Cl diffusion in bulk bcc Mo was studied in r2SCAN meta-GGA (remark: this method missed its lab check), where its migration barrier of the Cl interstitial or interstitialcy equals 0.09 eV.